Au<sub>4</sub>Ag in I4/mmm, neutral silver antisite on the gold site (next to 4 Ag and 8 Au), 25-site supercell | DFT (PBEsol) | DOS near E<sub>F</sub> (about ±0.4 eV): 0.253 states/eV per atom
Zr<sub>2</sub>PtPdGa<sub>2</sub> in Amm2 | HSE06 hybrid DFT | DOS near E<sub>F</sub> (about ±0.4 eV): 0.477 states/eV per atom
Ti<sub>2</sub>Co<sub>3</sub>Si in P6<sub>3</sub>/mmc | r²SCAN+rVV10 | DOS near E<sub>F</sub> (about ±0.4 eV): 0.957 states/eV per atom
Zr7C3N4 in C2/m, P substituting for N (site 1 of 2), 1 in 12 | r2SCAN meta-GGA | DOS near E<sub>F</sub> (about ±0.4 eV): 0.255 states/eV per atom
NbAu<sub>3</sub> in P4/mmm, substitutional silver on the gold site (next to 8 Au and 4 Nb), 1/24 substitution | HSE06 hybrid DFT | DOS near E<sub>F</sub> (about ±0.4 eV): 0.451 states/eV per atom
WIrRhAl in I4/mmm | r²SCAN+D3(BJ)-ATM | DOS near E<sub>F</sub> (about ±0.4 eV): 0.288 states/eV per atom | WRh<sub>2</sub>Al–WIr<sub>2</sub>Al mixing energy (P4/mmm endmembers as reference): -9.645 meV per atom
LaSc2NO2 in P-3m1, neutral La vacancy, 54-atom cell | HSE12s | DOS near E<sub>F</sub> (about ±0.4 eV): 0.189 states/eV per atom
Co<sub>2</sub>In<sub>3</sub> in P-3m1, substitutional zinc on the cobalt site, 1/12 substitution | HSE12s (remark: doubtful: the cells may differ in a second way, such as a distortion that only some of them made, so their differences needn't come from the stated change) | DOS near E<sub>F</sub> (about ±0.4 eV): 0.288 states/eV per atom | spin polarisation in the vicinity of the Fermi level: -3.39 % | total magnetization of the cell: 18.94 Bohr magnetons | largest local magnetic moment (spin contribution): 1.931 Bohr magnetons
HfRhAs in Pnma | r²SCAN+SOC (remark: doubtful) | DOS near E<sub>F</sub> (about ±0.4 eV): 0.211 states/eV per atom
Nb<sub>6</sub>C<sub>5</sub>N in P-31m, neutral carbon self-interstitial, 36-site supercell | DFT (PBEsol) | DOS near E<sub>F</sub> (about ±0.4 eV): 0.389 states/eV per atom
Ca<sub>2</sub>Au<sub>3</sub>Zn<sub>4</sub>Al in C222, substitutional silver on the zinc site (site 1 of 3), 1/12 substitution | vdW-DF-cx | DOS near E<sub>F</sub> (about ±0.4 eV): 0.406 states/eV per atom
Heusler MnCo<sub>2</sub>Sn | optPBE-vdW | DOS near E<sub>F</sub> (about ±0.4 eV): 0.423 states/eV per atom | largest local magnetic moment (spin contribution): 3.122 Bohr magnetons; vs measured: ordered moment 3.6 μB (L2_1, for Mn)
La<sub>2</sub>Zn<sub>2</sub>In<sub>3</sub> in P2<sub>1</sub>/m, neutral indium-site vacancy (6-fold site), 28-site supercell | DFT (PBEsol) | DOS near E<sub>F</sub> (about ±0.4 eV): 0.570 states/eV per atom
delta-AuSn in P63/mmc, Y substituting for Sn, 25% Y | HSE06 hybrid DFT | DOS near E<sub>F</sub> (about ±0.4 eV): 0.357 states/eV per atom
NbWCo4 in P-3m1, neutral O interstitial, 36-atom cell | DFT (PBEsol) | DOS near E<sub>F</sub> (about ±0.4 eV): 1.353 states/eV per atom
SrCa<sub>5</sub>Mg<sub>4</sub> in P4/mmm, substitutional hafnium on the calcium site (site 2 of 3), 1/20 substitution | mBEEF | DOS near E<sub>F</sub> (about ±0.4 eV): 0.852 states/eV per atom